[DFT (PBEsol)] HgSb2 (No. 141), (110) surface, 10.3 Å slab: calculated bandgap energy = 0.00 eV
[r2SCAN meta-GGA] Ga2MnO4 (No. 227) (remark: not the ground state): calculated bandgap energy = 1.24 eV
[HISS] In2SiS2Se (No. 2), two-dimensional crystal, layer number N = 1: calculated bandgap energy = 2.88 eV
[mTASK] GeSi5 (No. 13): calculated bandgap energy = 1.22 eV